{"compound": "CH3C(C)CH adsorbed on Ru(10-15)", "method": "optB88-vdW//rev-vdW-DF2", "remark": "the same calculation in rev-vdW-DF2 missed its lab check", "reaction energy of formation from gaseous CH4 and gaseous H2 [eV]": 2.52}